MoTe2 (space group P-6m2, no. 187), 2D slab, 1 layer by LDA => harmonic mean of the directional hole effective masses 0.658 m_0